AlF3, recoiling F atom, α-AlF3 structure, bonded to 2 Al, 176-atom cell at 0 K, kicked about 3° off [-1010], 78° from pointing at a bonded neighbour, on a line that passes 0.2 Å from the F atom 3.4 Å ahead, one trajectory after a recoil of 20.6 eV | HSE06 on r2SCAN geometries (remark: not checked against measurements) | excess potential energy ΔE_pot over the pristine lattice at the trajectory's highest-energy snapshot 14.38 eV